First-principles data

An In vacancy in monoclinic IGZO in P2/m (Ga and Zn ordered in rows, charge 0, spin 1/2, on the In site with 6 O at a mean 2.19 Å, about C1 symmetry, nucleus: Zn with 5 O at 1.92 to 2.22 Å, 2.99 Å from the atom with the most spin) was studied in DFT-HSE06 (remark: the state is in doubt; the isotropic part lacks core polarization), where its zinc-67 hyperfine interaction along the principal axis of weakest coupling equals -3.86 MHz, its zinc-67 hyperfine interaction along the principal axis of intermediate coupling strength equals -4.89 MHz and its ⁶⁷Zn principal hyperfine coupling constant (largest in magnitude) equals -5.74 MHz.
Within DFT-HSE06, Sb replacing Zn in wurtzite zinc oxide (charge +2, spin 1/2, about C3v symmetry, nucleus: Zn with 4 O at 1.93 to 2.09 Å, 3.35 Å from the atom with the most spin, mean of 3 alike) (remark: this charge is never the stable one; the isotropic part lacks core polarization) is found to have a zinc-67 hyperfine interaction along the principal axis of weakest coupling of 0.48 MHz, a zinc-67 hyperfine interaction along the principal axis of intermediate coupling strength of 0.63 MHz and a ⁶⁷Zn principal hyperfine coupling constant (largest in magnitude) of 1.50 MHz.